First-principles data

When FeSi-type CoSi (+1.5% biaxial strain in the (111) plane) is calculated with DFT-PBE, the min. optical phonon freq. at Γ (imag. as negative) is 175.0 1/cm. We ran DFT-PBEsol on BaPbZr2O6 [Pmm2] (-2% biaxial strain in the (001) plane) and found that its min. optical phonon freq. at Γ (imag. as negative) is 50.11 1/cm, its mean high-frequency relative permittivity is 5.446 and its static refractive index n(0) averaged over directions is 2.334.